Simulation summary

1. MoPt2Cu (P4/mmm): HSE06 hybrid DFT (remark: doubtful: it includes the strain energy of another functional's geometry) formation energy per atom -0.33 eV/atom
2. Mg2Ge2Se3Te3 (Cm): MACE-MPA-0 (machine-learned potential) formation energy per atom -0.43 eV/atom
3. Al5P2As2Sb (Cm): PET-OMAD-S (machine-learned potential) formation energy per atom -0.40 eV/atom
4. AgCd2GaS4 (I-42m): r2SCAN meta-GGA formation energy per atom -0.74 eV/atom